DFT results

formula	space group	system	functional	remark	result
Pd2Si	P-62m	N migration by the interstitial mechanism, in the slowest direction, within the (001) plane	r2SCAN + harmonic transition-state theory	not checked against measurements; one saddle of the network is mostly a move of host atoms, with an assumed prefactor	log10 of the diffusion coefficient in m²/s at 100 °C -30.5; log10 of the diffusion coefficient in m²/s at 400 °C -20.0; log10 of the diffusion coefficient in m²/s at 800 °C -15.1; diffusion activation energy Q (from the slope of the Arrhenius plot at 400 °C) 1.74 eV; log₁₀ of the diffusivity prefactor in m²/s at 400 °C -6.9
W	No. 229	F_i migration	RPBE + harmonic transition-state theory on rescaled r2SCAN geometries and vibrations	not checked against measurements; most of the impurity would be trapped at vacancies, so a measured diffusivity would be lower	log10 of the diffusion coefficient in m²/s at 100 °C -11.2; log10 of the diffusion coefficient in m²/s at 400 °C -9.3; log10 of the diffusion coefficient in m²/s at 800 °C -8.5; diffusion activation energy Q (from the slope of the Arrhenius plot at 400 °C) 0.31 eV; log₁₀ of the diffusivity prefactor in m²/s at 400 °C -7.0
Ir	No. 225	B_i migration	r2SCAN + harmonic transition-state theory	this method missed its lab check on diffusivities	log10 of the diffusion coefficient in m²/s at 100 °C -37.9; log10 of the diffusion coefficient in m²/s at 400 °C -23.7; log10 of the diffusion coefficient in m²/s at 800 °C -17.1; diffusion activation energy Q (from the slope of the Arrhenius plot at 400 °C) 2.36 eV; log₁₀ of the diffusivity prefactor in m²/s at 400 °C -6.0
NTa2	No. 162	O_i migration, in the (001) plane, along the fastest axis	PBEsol + harmonic transition-state theory on rescaled r2SCAN geometries and vibrations	not checked against measurements	log10 of the diffusion coefficient in m²/s at 100 °C -25.9; log10 of the diffusion coefficient in m²/s at 400 °C -17.2; log10 of the diffusion coefficient in m²/s at 800 °C -13.2; diffusion activation energy Q (from the slope of the Arrhenius plot at 400 °C) 1.44 eV; log₁₀ of the diffusivity prefactor in m²/s at 400 °C -6.4
an extra H atom in amorphous Ru50Ta50	-	mean over cells, no tunneling	r2SCAN + harmonic transition-state theory	this method missed its lab check on diffusion barriers; for H in metallic glasses such barriers are mostly above the measured ones; a learned potential made the glass; may be off by several orders of magnitude	log10 of the diffusion coefficient in m²/s at 25 °C -16.0; log10 of the diffusion coefficient in m²/s at 100 °C -14.1; log10 of the diffusion coefficient in m²/s at 400 °C -10.6
Al3Ti	No. 139	O_i migration, along the fastest diffusion direction, nearly isotropic	PBEsol + harmonic transition-state theory on rescaled r2SCAN geometries and vibrations	not checked against measurements	log10 of the diffusion coefficient in m²/s at 100 °C -11.9; log10 of the diffusion coefficient in m²/s at 400 °C -9.6; log10 of the diffusion coefficient in m²/s at 800 °C -8.5; diffusion activation energy Q (from the slope of the Arrhenius plot at 400 °C) 0.38 eV; log₁₀ of the diffusivity prefactor in m²/s at 400 °C -6.8
Al2Cu	No. 140	He_i migration, parallel to [001], where diffusion is fastest	PBEsol + harmonic transition-state theory on rescaled r2SCAN geometries and vibrations	not checked against measurements; most of the impurity would be trapped at vacancies, so a measured diffusivity would be lower	log10 of the diffusion coefficient in m²/s at 100 °C -15.3; log10 of the diffusion coefficient in m²/s at 400 °C -11.3; log10 of the diffusion coefficient in m²/s at 800 °C -9.4; diffusion activation energy Q (from the slope of the Arrhenius plot at 400 °C) 0.67 eV; log₁₀ of the diffusivity prefactor in m²/s at 400 °C -6.3
AlTi	No. 123	S_i migration, parallel to [001], where diffusion is fastest	r2SCAN + harmonic transition-state theory	not checked against measurements; run without spin, though r2SCAN would give the crystal moments; most of the impurity would be trapped at vacancies, so a measured diffusivity would be lower	log10 of the diffusion coefficient in m²/s at 100 °C -32.2; log10 of the diffusion coefficient in m²/s at 400 °C -20.2; log10 of the diffusion coefficient in m²/s at 800 °C -14.6; diffusion activation energy Q (from the slope of the Arrhenius plot at 400 °C) 1.99 eV; log₁₀ of the diffusivity prefactor in m²/s at 400 °C -5.3
NiSi	No. 62	H_i migration, along [100], the slowest diffusion direction, tunneling neglected	PBEsol + harmonic transition-state theory on rescaled r2SCAN geometries and vibrations	not checked against measurements	log10 of the diffusion coefficient in m²/s at 100 °C -12.1; log10 of the diffusion coefficient in m²/s at 400 °C -9.3; log10 of the diffusion coefficient in m²/s at 800 °C -8.1; diffusion activation energy Q (from the slope of the Arrhenius plot at 400 °C) 0.44 eV; log₁₀ of the diffusivity prefactor in m²/s at 400 °C -6.0
HfN	No. 225	H_i migration, without tunneling correction	r2SCAN+rVV10 + harmonic transition-state theory on rescaled r2SCAN geometries and vibrations	not checked against measurements	log10 of the diffusion coefficient in m²/s at 100 °C -26.0; log10 of the diffusion coefficient in m²/s at 400 °C -17.0; log10 of the diffusion coefficient in m²/s at 800 °C -12.8; diffusion activation energy Q (from the slope of the Arrhenius plot at 400 °C) 1.50 eV; log₁₀ of the diffusivity prefactor in m²/s at 400 °C -5.8
TiSi2	Fddd	C migration by the interstitial mechanism, with a the shortest axis and c the longest, in the fastest direction, along [100]	r2SCAN+rVV10 + harmonic transition-state theory on rescaled r2SCAN geometries and vibrations	not checked against measurements; the barrier for three-dimensional diffusion is at rougher settings	log10 of the diffusion coefficient in m²/s at 100 °C -20.5; log10 of the diffusion coefficient in m²/s at 400 °C -14.3; log10 of the diffusion coefficient in m²/s at 800 °C -11.4; diffusion activation energy Q (from the slope of the Arrhenius plot at 400 °C) 1.03 eV; log₁₀ of the diffusivity prefactor in m²/s at 400 °C -6.5
Ni	No. 225	He_i migration, spin-polarized, FM order	PBEsol + harmonic transition-state theory on rescaled RPBE geometries and vibrations	not checked against measurements; rough, as the barrier is comparable to kT; most of the impurity would be trapped at vacancies, so a measured diffusivity would be lower	log10 of the diffusion coefficient in m²/s at 100 °C -7.9; log10 of the diffusion coefficient in m²/s at 400 °C -7.2; log10 of the diffusion coefficient in m²/s at 800 °C -6.8; diffusion activation energy Q (from the slope of the Arrhenius plot at 400 °C) 0.12 eV; log₁₀ of the diffusivity prefactor in m²/s at 400 °C -6.3
AlN2Ti	No. 141	O_i migration, direction of highest diffusivity, parallel to the (001) plane, at equilibrium O replaces one N and pushes it off its site	RPBE + harmonic transition-state theory on rescaled r2SCAN geometries and vibrations	not checked against measurements; most of the impurity would be trapped at vacancies, so a measured diffusivity would be lower	log10 of the diffusion coefficient in m²/s at 100 °C -36.3; log10 of the diffusion coefficient in m²/s at 400 °C -23.3; log10 of the diffusion coefficient in m²/s at 800 °C -17.2; diffusion activation energy Q (from the slope of the Arrhenius plot at 400 °C) 2.17 eV; log₁₀ of the diffusivity prefactor in m²/s at 400 °C -7.1
CMo	No. 187	H_i migration, direction of most rapid transport [001], excluding tunnelling effects	RPBE + harmonic transition-state theory on rescaled r2SCAN geometries and vibrations	not checked against measurements; the barrier along one axis is at rougher settings; one hop wasn't confirmed by a DFT saddle, so a barrier may be higher	log10 of the diffusion coefficient in m²/s at 100 °C -10.2; log10 of the diffusion coefficient in m²/s at 400 °C -8.2; log10 of the diffusion coefficient in m²/s at 800 °C -7.2; diffusion activation energy Q (from the slope of the Arrhenius plot at 400 °C) 0.34 eV; log₁₀ of the diffusivity prefactor in m²/s at 400 °C -5.7
WC	P-6m2	O migration by the interstitial mechanism, in the fastest direction, along [001]	r2SCAN + harmonic transition-state theory	not checked against measurements; a lower path may have been missed; most of the impurity would be trapped at vacancies, so a measured diffusivity would be lower	log10 of the diffusion coefficient in m²/s at 100 °C -44.2; log10 of the diffusion coefficient in m²/s at 400 °C -26.9; log10 of the diffusion coefficient in m²/s at 800 °C -18.9; diffusion activation energy Q (from the slope of the Arrhenius plot at 400 °C) 2.88 eV; log₁₀ of the diffusivity prefactor in m²/s at 400 °C -5.3
Cu	No. 225	O_i migration	PBEsol + harmonic transition-state theory on rescaled r2SCAN geometries and vibrations	the same calculation in r2SCAN missed its lab check on diffusivities	log10 of the diffusion coefficient in m²/s at 100 °C -14.5; log10 of the diffusion coefficient in m²/s at 400 °C -10.8; log10 of the diffusion coefficient in m²/s at 800 °C -9.2; diffusion activation energy Q (from the slope of the Arrhenius plot at 400 °C) 0.60 eV; log₁₀ of the diffusivity prefactor in m²/s at 400 °C -6.3
Ru	No. 194	Br_i migration, in the (001) plane, along the fastest axis	r2SCAN+rVV10 + harmonic transition-state theory on rescaled r2SCAN geometries and vibrations	not checked against measurements; the small cell strains the interstitial, raising its energy; the small cell strains the saddle, raising its energy; most of the impurity would be trapped at vacancies, so a measured diffusivity would be lower	log10 of the diffusion coefficient in m²/s at 100 °C -15.1; log10 of the diffusion coefficient in m²/s at 400 °C -11.3; log10 of the diffusion coefficient in m²/s at 800 °C -9.5; diffusion activation energy Q (from the slope of the Arrhenius plot at 400 °C) 0.64 eV; log₁₀ of the diffusivity prefactor in m²/s at 400 °C -6.5
Ta2AlC	P63/mmc	H migration by the interstitial mechanism, no tunneling, in the slowest direction, along [001]	PBEsol + harmonic transition-state theory on rescaled r2SCAN geometries and vibrations	not checked against measurements	log10 of the diffusion coefficient in m²/s at 100 °C -41.0; log10 of the diffusion coefficient in m²/s at 400 °C -24.9; log10 of the diffusion coefficient in m²/s at 800 °C -17.5; diffusion activation energy Q (from the slope of the Arrhenius plot at 400 °C) 2.65 eV; log₁₀ of the diffusivity prefactor in m²/s at 400 °C -5.0
Rh	Fm-3m	B migration by the interstitial mechanism	r2SCAN + harmonic transition-state theory	this method missed its lab check on diffusivities	log10 of the diffusion coefficient in m²/s at 100 °C -35.9; log10 of the diffusion coefficient in m²/s at 400 °C -22.8; log10 of the diffusion coefficient in m²/s at 800 °C -16.8; diffusion activation energy Q (from the slope of the Arrhenius plot at 400 °C) 2.17 eV; log₁₀ of the diffusivity prefactor in m²/s at 400 °C -6.6
TiSi	Pnma	H migration by the interstitial mechanism, no tunneling, in the fastest direction, along [010]	RPBE + harmonic transition-state theory on rescaled r2SCAN geometries and vibrations	not checked against measurements	log10 of the diffusion coefficient in m²/s at 100 °C -14.7; log10 of the diffusion coefficient in m²/s at 400 °C -10.8; log10 of the diffusion coefficient in m²/s at 800 °C -9.0; diffusion activation energy Q (from the slope of the Arrhenius plot at 400 °C) 0.65 eV; log₁₀ of the diffusivity prefactor in m²/s at 400 °C -5.9
added hydrogen atom in amorphous W2N	-	mean across supercells, quantum tunneling not included	RPBE + harmonic transition-state theory on rescaled r2SCAN geometries and vibrations	not checked against measurements; the glass itself settled at a site, which makes this unsure; for H in metallic glasses such barriers are mostly above the measured ones; a learned potential made the glass; may be off by several orders of magnitude	log10 of the diffusion coefficient in m²/s at 25 °C -23.7; log10 of the diffusion coefficient in m²/s at 100 °C -20.2; log10 of the diffusion coefficient in m²/s at 400 °C -14.0
CoSi	P213	O migration by the interstitial mechanism	RPBE + harmonic transition-state theory on rescaled r2SCAN geometries and vibrations	not checked against measurements; most of the impurity would be trapped at vacancies, so a measured diffusivity would be lower	log10 of the diffusion coefficient in m²/s at 100 °C -18.5; log10 of the diffusion coefficient in m²/s at 400 °C -13.2; log10 of the diffusion coefficient in m²/s at 800 °C -10.7; diffusion activation energy Q (from the slope of the Arrhenius plot at 400 °C) 0.88 eV; log₁₀ of the diffusivity prefactor in m²/s at 400 °C -6.6
Al3Sc	Pm-3m	B migration by the interstitial mechanism	r2SCAN + harmonic transition-state theory	not checked against measurements	log10 of the diffusion coefficient in m²/s at 100 °C -28.8; log10 of the diffusion coefficient in m²/s at 400 °C -18.6; log10 of the diffusion coefficient in m²/s at 800 °C -13.9; diffusion activation energy Q (from the slope of the Arrhenius plot at 400 °C) 1.69 eV; log₁₀ of the diffusivity prefactor in m²/s at 400 °C -5.9
RuSi	Pm-3m	S migration by the interstitial mechanism	r2SCAN+rVV10 + harmonic transition-state theory on rescaled r2SCAN geometries and vibrations	not checked against measurements; the small cell strains the interstitial, raising its energy; the small cell strains the saddle, raising its energy; most of the impurity would be trapped at vacancies, so a measured diffusivity would be lower	log10 of the diffusion coefficient in m²/s at 100 °C -21.7; log10 of the diffusion coefficient in m²/s at 400 °C -15.1; log10 of the diffusion coefficient in m²/s at 800 °C -12.1; diffusion activation energy Q (from the slope of the Arrhenius plot at 400 °C) 1.08 eV; log₁₀ of the diffusivity prefactor in m²/s at 400 °C -7.0
IrSi	No. 62	H_i migration, direction of most rapid transport [010], excluding tunnelling effects	PBEsol + harmonic transition-state theory on rescaled r2SCAN geometries and vibrations	not checked against measurements	log10 of the diffusion coefficient in m²/s at 100 °C -12.9; log10 of the diffusion coefficient in m²/s at 400 °C -10.0; log10 of the diffusion coefficient in m²/s at 800 °C -8.7; diffusion activation energy Q (from the slope of the Arrhenius plot at 400 °C) 0.47 eV; log₁₀ of the diffusivity prefactor in m²/s at 400 °C -6.5
AlIr	No. 221	H_i migration, without tunneling correction	RPBE + harmonic transition-state theory on rescaled r2SCAN geometries and vibrations	not checked against measurements; the real crystal is probably full of vacancies, unlike this ideal one; most of the impurity would be trapped at vacancies, so a measured diffusivity would be lower	log10 of the diffusion coefficient in m²/s at 100 °C -14.6; log10 of the diffusion coefficient in m²/s at 400 °C -10.8; log10 of the diffusion coefficient in m²/s at 800 °C -9.1; diffusion activation energy Q (from the slope of the Arrhenius plot at 400 °C) 0.62 eV; log₁₀ of the diffusivity prefactor in m²/s at 400 °C -6.2
ZrN	Fm-3m	Cl migration by the interstitial mechanism, at rest Cl takes a site of N and pushes that atom out	r2SCAN+rVV10 + harmonic transition-state theory on rescaled r2SCAN geometries and vibrations	not checked against measurements; the small cell strains the interstitial, raising its energy; the small cell strains the saddle, raising its energy; most of the impurity would be trapped at vacancies, so a measured diffusivity would be lower	log10 of the diffusion coefficient in m²/s at 100 °C -37.6; log10 of the diffusion coefficient in m²/s at 400 °C -24.0; log10 of the diffusion coefficient in m²/s at 800 °C -17.7; diffusion activation energy Q (from the slope of the Arrhenius plot at 400 °C) 2.25 eV; log₁₀ of the diffusivity prefactor in m²/s at 400 °C -7.1
added oxygen atom in amorphous WN	-	mean across supercells, quantum tunneling not included	RPBE + harmonic transition-state theory on rescaled r2SCAN geometries and vibrations	not checked against measurements; the glass itself settled at a site, which makes this unsure; one hop may have a higher saddle; an unconverged hop may be higher; mostly host atoms move at a saddle, so the prefactor is poor; leaves out a cell with no converged saddle; for H in metallic glasses such barriers are mostly above the measured ones; a learned potential made the glass; may be off by several orders of magnitude	log10 of the diffusion coefficient in m²/s at 25 °C -40.8; log10 of the diffusion coefficient in m²/s at 100 °C -34.0; log10 of the diffusion coefficient in m²/s at 400 °C -21.8
CNb	No. 225	H_i migration, without tunneling correction	r2SCAN + harmonic transition-state theory	not checked against measurements; the barrier differs much at the rougher settings that chose the path; most of the impurity would be trapped at vacancies, so a measured diffusivity would be lower	log10 of the diffusion coefficient in m²/s at 100 °C -12.6; log10 of the diffusion coefficient in m²/s at 400 °C -9.8; log10 of the diffusion coefficient in m²/s at 800 °C -8.4; diffusion activation energy Q (from the slope of the Arrhenius plot at 400 °C) 0.48 eV; log₁₀ of the diffusivity prefactor in m²/s at 400 °C -6.2
AlCTi2	No. 194	H_i migration, in the (001) plane, along the overall fastest direction, excluding tunneling	r2SCAN + harmonic transition-state theory	not checked against measurements	log10 of the diffusion coefficient in m²/s at 100 °C -11.1; log10 of the diffusion coefficient in m²/s at 400 °C -8.9; log10 of the diffusion coefficient in m²/s at 800 °C -8.0; diffusion activation energy Q (from the slope of the Arrhenius plot at 400 °C) 0.35 eV; log₁₀ of the diffusivity prefactor in m²/s at 400 °C -6.3
RhSi	No. 62	O_i migration, parallel to [010], where diffusion is fastest	PBEsol + harmonic transition-state theory on rescaled r2SCAN geometries and vibrations	not checked against measurements; rough, as the barrier is comparable to kT	log10 of the diffusion coefficient in m²/s at 100 °C -9.2; log10 of the diffusion coefficient in m²/s at 400 °C -8.0; log10 of the diffusion coefficient in m²/s at 800 °C -7.4; diffusion activation energy Q (from the slope of the Arrhenius plot at 400 °C) 0.21 eV; log₁₀ of the diffusivity prefactor in m²/s at 400 °C -6.4
WN	Pm-3m	F migration by the interstitial mechanism, at rest F takes a site of N and pushes that atom out	r2SCAN + harmonic transition-state theory	not checked against measurements; the lowest interstitial has a host atom off its site, which may take a high barrier to reach; in the undisturbed crystal it would dissolve less, bind to vacancies much more strongly and perhaps move faster; a lower path may have been missed; most of the impurity would be trapped at vacancies, so a measured diffusivity would be lower; reaching this path from the most stable site may cost more	log10 of the diffusion coefficient in m²/s at 100 °C -70.6; log10 of the diffusion coefficient in m²/s at 400 °C -42.3; log10 of the diffusion coefficient in m²/s at 800 °C -29.3; diffusion activation energy Q (from the slope of the Arrhenius plot at 400 °C) 4.70 eV; log₁₀ of the diffusivity prefactor in m²/s at 400 °C -7.2